Simulation summary

compound & space group & case & theory & result & experiment \\
\hline
Cu1 O5 Ru1 & No. 10 & - & r²SCAN+rVV10 & D$_{calc}$ 5.35 g/cm³; E$_{hull}$ (compound itself excluded from the hull) 41 meV/atom; cohesive energy 4.34 eV atom⁻¹; total DOS at the Fermi energy 0.20 per eV per atom & - \\
Na1 O4 Si1 Yb1 & No. 62 & - & r2SCAN & D$_{calc}$ 5.38 g/cm³; E$_{hull}$ (compound itself excluded from the hull) -34 meV/atom; cohesive energy 5.78 eV atom⁻¹ & - \\
Fe1 In2 Se6 Si1 & No. 4 & - & r²SCAN+rVV10 & D$_{calc}$ 4.92 g/cm³; E$_{hull}$ (compound itself excluded from the hull) 40 meV/atom; cohesive energy 3.66 eV atom⁻¹ & - \\
hafnium pentatelluride (HfTe$_5$) & No. 164 & spin-unpolarized & r²SCAN+rVV10 & D$_{calc}$ 6.93 g/cm³; cohesive energy 3.63 eV atom⁻¹; total DOS at the Fermi energy 0.103 per eV per atom & HfTe5 (Cmcm): density 6.806 g/cm³ (298 K, pycnometry) \\
Co2 Fe3 Si2 & No. 115 & - & r2SCAN & D$_{calc}$ 6.90 g/cm³; E$_{hull}$ (compound itself excluded from the hull) 109 meV/atom; cohesive energy 4.93 eV atom⁻¹; total DOS at the Fermi energy 0.43 per eV per atom & - \\
O5 Si1 Sn2 Zn1 & No. 1 & - & r²SCAN+rVV10 & D$_{calc}$ 4.99 g/cm³; E$_{hull}$ (compound itself excluded from the hull) 67 meV/atom; cohesive energy 5.06 eV atom⁻¹ & - \\
MoGe3P5 & P21/m & - & r²SCAN+rVV10 & D$_{calc}$ 4.34 g/cm³; E$_{hull}$ (compound itself excluded from the hull) 118 meV/atom; cohesive energy 4.10 eV atom⁻¹; total DOS at the Fermi energy 0.07 per eV per atom & - \\
As5 Ba2 V5 & No. 87 & - & PBEsol & D$_{calc}$ 5.95 g/cm³; E$_{hull}$ (compound itself excluded from the hull) 120 meV/atom; total DOS at the Fermi energy 0.66 per eV per atom & - \\
platinum monosulfide (PtS) & No. 166 & - & r²SCAN+rVV10 & D$_{calc}$ 10.06 g/cm³; cohesive energy 4.88 eV atom⁻¹; total DOS at the Fermi energy 0.521 per eV per atom & PtS (P42/mmc): density 10.04 g/cm³ (298 K), cohesive energy 921 kJ/mol (heats of formation) \\
Cu2 O4 Ta1 & No. 9 & - & r²SCAN+rVV10 & D$_{calc}$ 7.46 g/cm³; E$_{hull}$ (compound itself excluded from the hull) 79 meV/atom; cohesive energy 5.83 eV atom⁻¹; total DOS at the Fermi energy 0.17 per eV per atom & - \\
N2 P1 S1 Sc1 Th2 & No. 160 & - & r2SCAN & D$_{calc}$ 7.28 g/cm³; E$_{hull}$ (compound itself excluded from the hull) 62 meV/atom; cohesive energy 6.59 eV atom⁻¹ & - \\
C2 La2 Rh3 & No. 12 & - & r2SCAN & D$_{calc}$ 7.92 g/cm³; E$_{hull}$ (compound itself excluded from the hull) 193 meV/atom; cohesive energy 6.01 eV atom⁻¹; total DOS at the Fermi energy 0.75 per eV per atom & - \\
Cr2 O6 Re1 & No. 136 & - & r²SCAN+U & D$_{calc}$ 6.94 g/cm³; E$_{hull}$ (compound itself excluded from the hull) 11 meV/atom & - \\
Sc6Si & Pbcm & - & r2SCAN & D$_{calc}$ 2.99 g/cm³; E$_{hull}$ (compound itself excluded from the hull) 99 meV/atom; cohesive energy 4.33 eV atom⁻¹; total DOS at the Fermi energy 0.94 per eV per atom & - \\
Y3Rh2Ge & P21/m & - & r2SCAN & D$_{calc}$ 6.90 g/cm³; E$_{hull}$ (compound itself excluded from the hull) 53 meV/atom; cohesive energy 5.40 eV atom⁻¹; total DOS at the Fermi energy 0.56 per eV per atom & - \\
In1 La1 Ni1 O6 Ru1 & No. 2 & - & r²SCAN+U & D$_{calc}$ 7.22 g/cm³ & - \\
Fe4 S2 Se3 Sn1 & No. 63 & - & r²SCAN+rVV10 & D$_{calc}$ 5.06 g/cm³; E$_{hull}$ (compound itself excluded from the hull) 33 meV/atom; cohesive energy 4.17 eV atom⁻¹; total DOS at the Fermi energy 0.06 per eV per atom & - \\
Co2 Ge1 Hf1 & No. 225 & - & r2SCAN & D$_{calc}$ 11.36 g/cm³; cohesive energy 5.36 eV atom⁻¹; total DOS at the Fermi energy 0.17 per eV per atom & - \\
Fe5 Si2 W1 & No. 115 & - & r2SCAN & D$_{calc}$ 8.89 g/cm³; cohesive energy 5.14 eV atom⁻¹; total DOS at the Fermi energy 0.651 per eV per atom & - \\
V2O & C2/m & - & r2SCAN & D$_{calc}$ 6.05 g/cm³; E$_{hull}$ (compound itself excluded from the hull) -1 meV/atom; cohesive energy 5.60 eV atom⁻¹ & - \\
As1 I2 Rb1 Sr2 & No. 143 & - & r2SCAN & D$_{calc}$ 3.86 g/cm³; E$_{hull}$ (compound itself excluded from the hull) 29 meV/atom; cohesive energy 3.30 eV atom⁻¹ & - \\
La3 Si5 Y2 & No. 194 & - & r2SCAN & D$_{calc}$ 4.34 g/cm³; E$_{hull}$ (compound itself excluded from the hull) 290 meV/atom; cohesive energy 4.89 eV atom⁻¹; total DOS at the Fermi energy 0.92 per eV per atom & - \\
Nd2PdPb & Amm2 & - & r2SCAN & D$_{calc}$ 9.08 g/cm³; total DOS at the Fermi energy 0.613 per eV per atom & - \\
Cs1 Ni3 Te4 & No. 191 & spin-unpolarized & r²SCAN+rVV10 & D$_{calc}$ 5.51 g/cm³; cohesive energy 3.51 eV atom⁻¹; total DOS at the Fermi energy 0.276 per eV per atom & - \\
Cs2 Sn1 Zn1 & No. 152 & - & r2SCAN & D$_{calc}$ 4.14 g/cm³; E$_{hull}$ (compound itself excluded from the hull) 50 meV/atom; cohesive energy 1.72 eV atom⁻¹ & - \\
TiVSi4 & Amm2 & - & r2SCAN & D$_{calc}$ 4.34 g/cm³; E$_{hull}$ (compound itself excluded from the hull) 105 meV/atom; cohesive energy 5.07 eV atom⁻¹; total DOS at the Fermi energy 0.45 per eV per atom & - \\
Mn1 Sn1 V6 & No. 200 & - & r2SCAN & D$_{calc}$ 7.06 g/cm³; E$_{hull}$ (compound itself excluded from the hull) 74 meV/atom; cohesive energy 4.37 eV atom⁻¹; total DOS at the Fermi energy 0.83 per eV per atom & - \\
O5 Ru2 Zn1 & No. 63 & - & r2SCAN & D$_{calc}$ 6.04 g/cm³; E$_{hull}$ (compound itself excluded from the hull) 209 meV/atom; cohesive energy 4.63 eV atom⁻¹ & - \\
ScMn3P3 & P21/m & - & r²SCAN+rVV10 & D$_{calc}$ 4.93 g/cm³; E$_{hull}$ (compound itself excluded from the hull) 51 meV/atom; cohesive energy 4.46 eV atom⁻¹; total DOS at the Fermi energy 0.41 per eV per atom & - \\
C1 Os1 Ta1 & No. 129 & - & r2SCAN & D$_{calc}$ 17.31 g/cm³; E$_{hull}$ (compound itself excluded from the hull) 147 meV/atom; cohesive energy 8.21 eV atom⁻¹; total DOS at the Fermi energy 0.43 per eV per atom & - \\
W3S7 & P1 & - & r²SCAN+rVV10 & D$_{calc}$ 6.65 g/cm³; E$_{hull}$ (compound itself excluded from the hull) 7 meV/atom; cohesive energy 5.49 eV atom⁻¹ & - \\
Al13 Mn2 & No. 2 & - & r2SCAN & D$_{calc}$ 3.27 g/cm³; E$_{hull}$ (compound itself excluded from the hull) 62 meV/atom; cohesive energy 3.61 eV atom⁻¹; total DOS at the Fermi energy 0.37 per eV per atom & - \\